Compound  Symmetry  Method  Remark  Hole mass (harmonic mean over directions) [m_e]  experiment
GaP  -  PBE  -  0.213  hole mass 0.6 m_e (single value)
SnZnS$_{2}$  #115  SCAN  doubtful: the gap is so narrow that the bands may be inverted  0.396  -